Calculated properties

Formula  Space group  Case  Functional  Remark  Result
(110)-oriented orthorhombic CoNiSi surface  Pnma  8.8 Å thick layer  r²SCAN  -  ⟨dNN⟩ 2.278 Å; slab thickness between the outermost nuclei 8.217 Å; minimum distance between any two atoms 2.236 Å
(100)-oriented tetragonal YPd₇Si₂ surface  I4/mmm  4.0 Å thick layer  r²SCAN  -  workfunction 4.20 eV
trigonal CaMg₅Se₆  P31m  -  DD-r2SCANH  -  theoretical band gap 4.40 eV
tetragonal perovskite SRO  I4/mcm  point defect Cd_Ru, 1 in every 8 substituted  sX-LDA  -  total spin magnetic moment of the cell 20 μB; largest local magnetic moment (spin contribution) 2.761 μB
triclinic silica  P1̄  -  r²SCAN  -  a-axis length 4.859 Å; unit-cell edge length b 7.318 Å; lattice parameter c 7.349 Å
(010)-oriented monoclinic TaV₅C₆ surface  C2/m  4.4 Å thick layer  PET-OMAD-S (machine-learned potential)  -  surface energy 3.39 J/m2
Ir3Co4  P-1  (001) surface, 11.6 Å film  r²SCAN  -  magnetic moment 1.35 μB/atom
Zr₃TiS₈  -  point defect P_S (next to 1 Ti and 2 Zr) in a sheet, 1 in every 24 substituted  GGA-PBEsol  doubtful  workfunction 6.31 eV